Computed values

LiRbSeCl6 [P312]; HSE06; calculated direct band gap: 3.94 eV; calculated fundamental gap including spin–orbit effects: 3.74 eV; calculated SOC-corrected minimum direct gap: 3.78 eV
SnMn3Ge2 [P6/mmm]; r2SCAN; cell volume per atom: 17.1 Å³/atom
Sn4SbSeS2 [P2/m]; r2SCAN+rVV10; wavelength of the reflectance dip: 480 nm; reflectance R(λ_dip): 61 %
Ga2Ca3Ge2 [Immm]; r2SCAN; Fermi-level DOS projected onto Ca 3d orbitals (per eV per Ca atom): 0.27; Fermi-level DOS projected onto Ga 4s orbitals (per eV per Ga atom): 0.041; Fermi-level DOS projected onto Ga 4p orbitals (per eV per Ga atom): 0.20; Fermi-level DOS projected onto Ge 4s orbitals (per eV per Ge atom): 0.002; Fermi-level DOS projected onto Ge 4p orbitals (per eV per Ge atom): 0.15
MoBaOF4 [Pbcm]; r2SCAN+U; rate of change of the band gap with pressure: -35.0 meV/GPa; calculated bandgap volume deformation potential α_V: 1.50 eV; calculated direct band gap deformation potential ∂E_g,dir/∂ln V: 1.50 eV; normalized volume derivative of the magnetic moment, (V/M)(dM/dV): 0.02; K: 42.7 GPa
AuAgPd2 [R3m]; r2SCAN; absorptive part ε_2 of the interband dielectric function averaged from 800 to 2500 nm: 47
YSc2MgRh4 [R-3m]; r2SCAN; interband contribution to ε_2 at 0.5 eV: 46; interband contribution to ε_2 at 0.75 eV: 56; interband contribution to ε_2 at 1 eV: 51; interband contribution to ε_2 at 1.25 eV: 31; interband contribution to ε_2 at 1.5 eV: 19; interband contribution to ε_2 at 2 eV: 11
ordered Hf0.5Zr0.5NbGe [I4mm]; r2SCAN; d_NN(Nb–Nb): 2.73 Å; d_NN(Zr–Ge): 2.78 Å; d_NN(Hf–Ge): 2.79 Å